crystal, space group, system, theory, EA [eV], experimental value
P, -, "substitutional germanium dopant in a sheet, 1 of 32 replaced", WC, 5.11, -
TiO2, -, "thin film exposing the (100) face, thickness ≈ 9 Å, S substituted for the outermost O", DFT-PBEsol, 6.13, -
GaAlN2, P4/mmm, "(110) surface, t_film = 14.5 Å", PBE0@PBE, 2.82, -
anatase-type ZrO2, I4_1/amd, "(110) surface, t_film = 4.2 Å", DFT-PBEsol, 2.54, ZrO2 (phase not stated): electron affinity 2.5 eV